Simulation summary

At the r2SCAN+rVV10 level, the calcium bismuth nitride Ca3BiN [#194] shows a formation energy of -1.20 eV per atom.

At the r2SCAN meta-GGA level, intermetallic Ba3Pd4Sn2 [#12] shows an absorptive part of the interband relative permittivity at 3 eV of 8.5 and an absorptive part of the interband relative permittivity at 5 eV of 4.5.

At the r2SCAN with spin–orbit coupling level, AlICl6 [P21] shows a r2SCAN E_g w/ SOC of 2.40 eV.

At the r2SCAN+rVV10 level, Ba2TeS [R3m] shows a VB1–VB2 splitting of 0.00 eV.

At the r2SCAN meta-GGA level, AgCrHfSe4 [Imma] shows a conduction-band effective mass along b of 0.41 mₑ, an electron effective mass m_e* along the a direction of 0.84 mₑ and a m_e*[001] of 2.7 mₑ.

According to r2SCAN meta-GGA, Zr4PN2 [#63] has an unscreened plasma energy of the conduction electrons of 3.22 eV, a minimum Drude plasma frequency over polarization directions of 2.64 eV, a lowest bulk plasmon energy of 17.47 eV, a LSPR quality factor −ε′/ε″ (λ = 633 nm) of 0.02, a total solar absorptance of an opaque surface of 42 % and a luminous transmittance of a 10 nm thick film of 22 %.

According to r2SCAN+U+rVV10, Cs2CoBr2F2 [#12] has a b-axis hole effective mass of 8.4 mₑ, a hole effective mass m_h* at 11° from [001] of 8.9 mₑ and a hole eff. mass (11° from bc-plane normal) of 22 mₑ.

According to r2SCAN meta-GGA, CaGe2P2 [P42mc] has a dE_g/dP of -55.5 meV/GPa, a calculated band-gap deformation potential dE_g/d ln V of 2.99 eV, a calculated slope of the minimum direct gap vs. ln(V/V_0) of 4.82 eV and a bulk modulus (K) of 53.9 GPa.

At the r2SCAN meta-GGA level, NbNiAs [Pnma] shows an unscreened plasma energy of the conduction electrons of 2.19 eV, a minimum Drude plasma frequency over polarization directions of 2.05 eV, a lowest bulk plasmon energy of 22.01 eV, a total solar absorptance of an opaque surface of 45 %, a luminous transmittance of a 10 nm thick film of 23 % and a width of the hyperbolic region of 0.00 eV.

According to r2SCAN+rVV10, intermetallic Ba2Bi [#139] has an average interband contribution to Im(ε) in the 800–2500 nm range of 4.6.

According to r2SCAN meta-GGA, Hf2GeAs [#166] (remark: metallic, and in good metals electrons carry most of the heat) has a B/G ratio of 1.72, a longitudinal wave velocity of 4.64 km/s, a sound velocity v_T (shear mode) of 2.65 km/s, a Debye velocity of 2.95 km/s, a Debye temperature T_D of 324 K and a κ_L,min of 0.76 W/mK.

At the r2SCAN meta-GGA level, Ni2Zn3Ge [Fd-3m] shows a real part of the dielectric function at 633 nm of -3.7 and an imaginary part of the relative permittivity at 633 nm of 30.

At the r2SCAN meta-GGA level, the nickel gold telluride Ni2AuTe3 [#164] shows an electron occupation of the 5p subshell per tellurium atom of 4.2 and an occupied Te 5p band center relative to the Fermi level of -3.39 eV.

At the r2SCAN meta-GGA level, the barium palladium bismuth phosphide BaPd4BiP2 [#123] shows a R at λ = 450 nm of 42 %, a R at λ = 550 nm of 51 %, a R at λ = 633 nm of 63 % and a R at λ = 650 nm of 64 %.

At the r2SCAN meta-GGA level, intermetallic Sr6Ca3Ir [#63] shows a minimum calcium–iridium bond distance d_min of 2.74 Å, a minimum strontium–iridium bond distance d_min of 2.90 Å, a first-neighbor distance r(Ca–Ca) of 4.04 Å and a minimum strontium–calcium bond distance d_min of 4.05 Å.

At the r2SCAN meta-GGA level, the barium gadolinium oxide Ba3Gd4O9 [#155] shows an elastic modulus c11 of 179 GPa, an elastic modulus c12 of 86.9 GPa, an elastic modulus c13 of 57.9 GPa, an elastic modulus c33 of 193 GPa, an elastic modulus c44 of 34.0 GPa and an elastic modulus c14 of -2.0 GPa.

At the r2SCAN meta-GGA level, the strontium magnesium zinc oxide SrMgZn2O4 [#121] shows an elastic shear modulus of 39.1 GPa, a Young's modulus (Y) of 104 GPa, a Poisson's ratio σ of 0.33, a theoretical density of 5.02 g/cm3, a bulk modulus (K) of 79.9 GPa and a universal anisotropy index A^U of 2.4.

At the r2SCAN meta-GGA level, W13Mo3 [Amm2] shows an unscreened plasma energy of the conduction electrons of 7.04 eV, a lowest bulk plasmon energy of 10.45 eV, a total solar absorptance of an opaque surface of 38 %, a luminous transmittance of a 10 nm thick film of 16 %, a width of the hyperbolic region of 0.00 eV and an average interband contribution to Im(ε) in the 800–2500 nm range of 21.

According to r2SCAN meta-GGA, Ti2Au6Al [P42/mnm] has an absorption cross section per particle volume (C_abs/V) for a small sphere immersed in water, 400 to 700 nm of 12 μm²/μm³ and an absorption cross section per particle volume (C_abs/V) for a small sphere immersed in water, 700 to 1350 nm of 6.3 μm²/μm³.

At the r2SCAN meta-GGA level, the titanium cobalt palladium antimonide Ti8Co2PdSb4 [#121] shows an electric field gradient V_zz at Ti of 2.18 ×10²¹ V/m², an asymmetry parameter of the electric field gradient at Ti of 0.92, a magnitude of e²qQ/h at the Ti site of 13.0 MHz, a maximum titanium nuclear quadrupole resonance (NQR) frequency of 2.54 MHz, an electric field gradient V_zz at Co of 1.36 ×10²¹ V/m² and an asymmetry parameter of the electric field gradient at Co of 0.43.

According to r2SCAN meta-GGA, the holmium aluminum fluoride HoAlF6 [#225] has a minimum aluminum–fluorine bond distance d_min of 1.80 Å and a minimum holmium–fluorine bond distance d_min of 2.15 Å.

According to r2SCAN meta-GGA, BaP2TeO8 [#12] has a dE_g/dP of -8.3 meV/GPa, a calculated band-gap deformation potential dE_g/d ln V of 0.39 eV, a calculated slope of the minimum direct gap vs. ln(V/V_0) of 0.11 eV and a bulk modulus (K) of 47.2 GPa.

According to r2SCAN+rVV10, GdThAs2 [R-3m] has a total magnetic moment per atom of 0.00 μB per atom.

According to HSE06 hybrid DFT, the thulium indium tin chloride TmInSnCl6 [#149] (remark: 4f levels left out) has a calculated minimum direct band gap of 4.08 eV, a calculated energy gap including spin-orbit interaction of 3.92 eV and a calculated smallest direct gap including spin–orbit coupling (SOC) of 4.03 eV.